DFT results

Q: What does HSE06 on r²SCAN geometries give for an O atom (bonded to 1 In and 2 Ga; 3.73 Å from the defect) at interstitial H (charge -1; as a hydroxyl; nearest metals Zn at 2.5 Å, In at 2.6 Å, Zn at 2.6 Å, In at 3.0 Å and Zn at 3.0 Å) in underdense amorphous InGaZnO₄ of density 4.75 g/cm³ (remark: such values missed their lab check; a learned potential made the glass; it may ionize in a larger cell; metals trap two of the electrons, and in HSE06 such forms are almost never as stable as charge +1)?
A: The NQCC C_Q for ¹⁷O is 6.18 MHz.